Computed values

HSE06 hybrid DFT gives a neutral Ga-on-Al antisite in Ga3Al2N2P3 (I-4m2) (50-atom cell) a computed widest gap near the Fermi level of 0.722 eV and a computed gap between filled and empty levels of 0.722 eV.

optB88-vdW predicts that Hf2V3Fe (R-3m) has a density of states within about 0.4 eV of the Fermi level of 1.020 states/eV per atom.

DFT (PBEsol) predicts that the (11-20) surface of MnFe2Ni (R-3m) (slab thickness = 4.9 Å) (remark: doubtful) has a surface energy of 3.0 J/m2.

r2SCAN+rVV10 gives Sn incorporated on the Mn sublattice (next to 3 F and 3 S) in LiMn3S4F2 (P-3m1) (substituted fraction x = 1/9) a lattice constant a of 3.454 Å, a lattice constant c of 15.66 Å, a mean distance from the doped site to its 6 nearest neighbours of 2.274 Å and a change in volume per atom of 2.281 %.

r2SCAN+SOC gives Nb substituting for Ta in Ta2Pd3 (I4/mmm) (1 in 10) (remark: doubtful: it includes the strain energy of another functional's geometry) a substitution energy of -0.1 eV.

r2SCAN+D3(BJ) gives Mo incorporated on the Ga sublattice in GaS (R-3m) (substituted fraction x = 1/14) a substitution energy of 3.1 eV.

BEEF-vdW gives a neutral Au-on-Cu antisite (next to 1 Au and 11 Cu) in AuCu4 (Immm) (35-atom simulation cell) a density of states within about 0.4 eV of the Fermi level of 0.284 states/eV per atom.

DFT (PBEsol) gives a neutral vacant Fe site in NbFeB4 (P6/mmm) (24-atom supercell, elemental reference states) a formation energy of 0.3 eV.

AM05 gives Au incorporated on the Pd sublattice (site 3 of 4) in Nb2PtPd9 (P4/mmm) (substituted fraction x = 1/18) (remark: doubtful: it includes the strain energy of another functional's geometry) a substitution energy of 0.7 eV.

r2SCAN+rVV10 gives the (001) surface of Ni3P (Cmcm) (slab thickness = 6.6 Å) a work function of 4.0 eV.

DFT (PBEsol) gives a (010)-oriented film of Cu3GeO4 (ca. 11 Å thick, in the ordered crystal's own setting) a computed band gap of 0.0 eV.

DFT-LDA predicts that Ni substituting for Rh in YRhAl4Ge2 (R-3m) (1 in 4) (remark: doubtful) has a substitution energy of 0.7 eV.

PET-OMAD-S (machine-learned potential) gives Te incorporated on the Cl sublattice in Cs2TaClBr5 (I4mm) (substituted fraction x = 1/4) a substitution energy of 1.4 eV.

SevenNet-l3i5 (machine-learned potential) gives NpO (Fm-3m) a volume of 14 Å³/atom.

DFT-LDA predicts that a neutral Si-on-Sn antisite (site 4 of 5) in Sn5Ge4Si (Cm) (30-atom simulation cell) has a density of states within about 0.4 eV of the Fermi level of 0.086 states/eV per atom.

r2SCAN+D3(BJ) predicts that Ga incorporated on the Hf sublattice in CdI2-type HfSe2 (25% Ga-doped) has a computed gap between filled and empty levels of 0.000 eV.

r2SCAN meta-GGA gives Ir substituting for Co in Hf4CoBi2 (C2/c) (1 in 4) a density of states within about 0.4 eV of the Fermi level of 0.656 states/eV per atom.

LDA (VWN) predicts that the (010) surface of TiRh (Cmcm) (slab thickness = 9.3 Å) has a density of states within about 0.2 eV of the Fermi level of 0.815 states/eV per atom.

BLYP+D3(BJ) gives the (11-20) surface of RbLi2BiCl6 (R-3) (slab thickness = 6.6 Å) (remark: doubtful: the cells may differ in a second way, such as a distortion that only some of them made, so their differences needn't come from the stated change) an electron affinity of 3.3 eV.

DFT (PBEsol) predicts that the (100) surface of Y2PdGe2 (P4/mbm) (slab thickness = 13.5 Å) has a surface energy of 1.4 J/m2.

r2SCAN meta-GGA predicts that Ir incorporated on the Si sublattice in hexagonal YSi2 (6.25% Ir-doped) has a density of states within about 0.4 eV of the Fermi level of 0.384 states/eV per atom.

mBEEF predicts that LaCr4Al8 (C2/m) has a density of states within about 0.4 eV of the Fermi level of 0.575 states/eV per atom, a spin polarisation near the Fermi level of -8.91 % and a largest spin moment on one atom of 1.309 μB.

r2SCAN meta-GGA gives ZrTiNi4 (Cmmm) a density of states within about 0.4 eV of the Fermi level of 0.851 states/eV per atom and an energy of mixing from TiNi2 and ZrNi2 in the I4/mmm structure of 22.59 meV/atom.

HISS predicts that Au4In10Bi (P-1) has a density of states within about 0.4 eV of the Fermi level of 0.303 states/eV per atom.